crystal	space group	case	functional	remark	result	experiment
PtAgCu3	Cm	+2.25% shear strain between [010] and [001]	DFT (PBE)	-	average nearest-neighbor distance ⟨d$_{NN}$⟩ 2.560 angstrom; shortest center-to-vertex distance in the Pt coordination polyhedron 2.560 angstrom; longest Pt bond length in the first coordination shell 2.868 angstrom	-
orthorhombic ordered W$_{0.5}$Mo$_{0.5}$	Imma	-	r2SCAN meta-GGA	-	density of electronic states g(E) within roughly 0.2 eV on either side of the Fermi level 0.480 states/eV per atom; Fermi-surface average of v$_F$ 7.661 10⁵ m/s	-
orthorhombic intermetallic Co$_3$Cu$_3$Sn$_2$	Pmm2	under uniaxial strain of +1.2% in the [100] direction	DFT (PBE)	-	magnetic moment per atom 0.33 Bohr magnetons per atom	-
B2 NiMn	-	-	DFT (PBEsol)	without LO-TO splitting	highest Γ-point phonon frequency 256 cm^-1	-
monoclinic HfNi$_3$Si$_3$Ge	Pm	-	DFT (PBE)	-	volume 13.9 A^3/atom	-
trigonal lanthanum lutetium oxide LaLuO$_3$	P3m1	-	RPBE	doubtful	conduction-band effective mass 1.38 m₀	-
SrSi2	P4132	-	DFT (PBE)	-	lowest zone-center optical phonon frequency (negative if imaginary) 61.12 cm^-1	-
orthorhombic magnesium manganese tin hydride MgMnSn$_2$H$_6$	Amm2	-	DFT (PBE)	doubtful	maximum site-projected spin moment 2.581 Bohr magnetons	-
cubic BaSnO$_3$	Pm-3m	-	DFT-LDA	-	theoretical band gap 0.65 eV	band gap 3.1 eV (perovskite)
hexagonal chromium molybdenum nitride CrMo$_3$N$_4$	P6$_3$mc	at a pressure of 5 GPa	PET-OMAD-S (machine-learned potential)	-	volume 9.2 A^3/atom	-
Ba3MnNb2O9	P-3m1	-	PBE+U	-	formation energy from the elements -3.16 eV/atom	-
rhombohedral In$_2$Ga$_2$Sb$_3$As	R3m	-	PET-OMat-S (machine-learned potential)	-	bulk modulus B 42 GPa	-
rhombohedral PbZnSiS$_4$	R3m	at a pressure of 6 GPa	PBE+D3(BJ)	-	density of electronic states g(E) within roughly 0.2 eV on either side of the Fermi level 0.278 states/eV per atom	-
cubic intermetallic Mo$_3$Co	Pm-3n	-	r2SCAN meta-GGA	-	theoretical band gap 0.00 eV	-
rhombohedral Al$_2$PBi	R-3m	-2.4% (0001) biaxial strain	PET-MAD-S 1.6 (machine-learned potential)	-	volume 19.9 A^3/atom	-
rhombohedral magnesium scandium aluminum oxide MgScAlO$_4$	R3m	+1.5% (0001) biaxial strain	rigid-ion Morse (force field)	-	E(ε) − E(0) 4.182 meV/atom; average in-plane normal stress (+ tensile, − compressive) 4.058 GPa	-